{"compound": "Si0.4375Ge0.5625/Si0.8125Ge0.1875 on Si(001)", "method": "HSE06 + SOC", "electron barrier from the first layer into the second [eV]": -0.142, "hole barrier from the first layer into the second [eV]": 0.389, "computed first layer's gap [eV]": 0.733, "computed second layer's gap [eV]": 0.980}
{"compound": "In0.25Al0.75As/In0.8125Ga0.1875P on InP(110)", "method": "HSE06 + SOC", "electron barrier from the first layer into the second [eV]": -0.500, "hole barrier from the first layer into the second [eV]": 0.097, "computed first layer's gap [eV]": 1.713, "computed second layer's gap [eV]": 1.310}
{"compound": "interface of β-(Al0.375Ga0.625)2O3 with β-Al1.25In0.25Ga0.5O3 grown on β-Al1.25In0.25Ga0.5O3(001)", "method": "a dielectric-dependent hybrid + SOC", "electron barrier from the first layer into the second [eV]": -0.014, "computed first layer's gap [eV]": 5.865, "computed second layer's gap [eV]": 5.997}
{"compound": "interface of Hg0.25Cd0.75S0.875Se0.125 with HgCdS (Hg content 25%) grown on InP(001)", "method": "HSE06 + SOC", "electron barrier from the first layer into the second [eV]": 0.021, "hole barrier from the first layer into the second [eV]": 0.095, "computed first layer's gap [eV]": 1.486, "computed second layer's gap [eV]": 1.602}
{"compound": "interface of InGaP (In content 81.25%) with InGaAs (In content 50%) grown on InP(110)", "method": "HSE06 + SOC", "electron barrier from the first layer into the second [eV]": -0.264, "hole barrier from the first layer into the second [eV]": -0.402, "computed first layer's gap [eV]": 1.310, "computed second layer's gap [eV]": 0.644}
{"compound": "interface of Al0.0625Ga0.9375As0.0625Sb0.9375 with InAs grown on InAs(001)", "method": "HSE06 + SOC", "electron barrier from the first layer into the second [eV]": -0.837, "hole barrier from the first layer into the second [eV]": 0.528, "computed first layer's gap [eV]": 0.609, "computed second layer's gap [eV]": 0.300}
{"compound": "interface of Sr0.5Pb0.5HfO3 with SrHfO3 grown on SrHfO3(001)", "method": "a dielectric-dependent hybrid + SOC", "remark": "this method failed a lab check: barrier for electrons", "electron barrier from the first layer into the second [eV]": 0.960}
{"compound": "interface of InAlP (In content 68.75%) with InAsP (P content 37.5%) grown on InP(001)", "method": "HSE06 + SOC", "electron barrier from the first layer into the second [eV]": -0.712, "hole barrier from the first layer into the second [eV]": -0.426, "computed first layer's gap [eV]": 1.835, "computed second layer's gap [eV]": 0.697}